Calculated properties

Ta2CO (P4/mmm) (on the lattice of Zr2CO) was studied in r2SCAN+rVV10, where its D(E) averaged from about 0.2 eV below to about 0.2 eV above E_F equals 0.541 states/eV per atom and its mean Fermi speed equals 5.918 10⁵ m/s.